Calculated properties

Q: What does LAK give for MoTiSnS₆ in P3m1, trigonal?
A: The density of states within about 0.2 eV of the Fermi level is 0.211 states/eV per atom.

Q: What does GFN1-xTB (tight binding) give for TaPd7 in Fm-3m?
A: The shear modulus (Hill average) is 55.52 GPa, the Young's modulus (Hill average) is 150.0 GPa, the elastic constant C11 is 219.4 GPa, the elastic constant C12 is 141.4 GPa, the elastic constant C44 is 70.34 GPa and the Poisson's ratio (Hill average) is 0.351.

Task: estimate the r2SCAN result for CaIrPd in Imma, orthorhombic (constrained to the CaIrNi lattice).
Answer: mean distance to the nearest neighbour 2.734 Å and mean distance from the Pd site to its 6 nearest neighbours 2.589 Å

Task: estimate the MACE-MPA-0 (machine-learned potential) result for RuNi₂Si₄ in R3̄m, rhombohedral.
Answer: volume 13.6 Å³/atom

Task: estimate the PBEsol+DMFT result for mawsonite Cu₆Fe₂SnS₈ (remark: not the ground state).
Answer: largest lasting moment of a d shell in the paramagnet 2.784 μB and largest instantaneous moment of a d shell 2.971 μB

Q: What does r2SCAN give for In₃GaNSb₃ in Pm, monoclinic?
A: The mean distance from the N site to its 4 nearest neighbours is 2.231 Å.

Q: What does SCAN+rVV10 give for Hf₄Ni₄BiSb₃ in P2₁/m, monoclinic (remark: doubtful: it includes the strain energy of another functional's geometry)?
A: The energy relative to the Fmm2 order is -0.108 meV/atom.

Q: What does PBEsol give for Ag₈Si in I4/mmm, tetragonal?
A: The formation energy is 0.05 eV/atom.